C₆H₄F₄Br₂As₂ in P1̄, No. 2 was studied in r2SCAN+D3(BJ), where its hole conductivity effective mass (directional harmonic mean) equals 2.187 m_0.
Ba3La3LuO9 in R3 was studied in r2SCAN, where its hole conductivity effective mass (directional harmonic mean) equals 1.530 m_0.